First-principles data

compound; case; functional; remark; work function of the uncoated surface [eV]
bare Cu(100); ordered monolayer of the thiol C12H10S (R-SH → RS* + ½ H2, R = biphenyl-4-yl), 5.26 molecules per nm², 2 per cell; BEEF-vdW on rev-vdW-DF2 geometries; not checked against measurements; 4.74
bare Mo(110); ordered monolayer of the carboxylic acid C12H24O2 (R-COOH → RCOO* + ½ H2, R = undecyl), 3.58 molecules per nm², 1 per cell; BEEF-vdW on rev-vdW-DF2 geometries; not checked against measurements; 4.79